DFT results

compound & symmetry & theory & E$_{form}$ [eV/atom] \\
\hline
ErPdSb & F$\bar{4}$3m, cubic & r2SCAN meta-GGA & -1.25 \\